Simulation summary

Crystal & Space group & System & Functional & Longest distance from C to its first shell of neighbours [Å] & Change in volume [%] \\
\hline
LiC & Immm & at 2 GPa & r²SCAN & 1.250 & -4.304 \\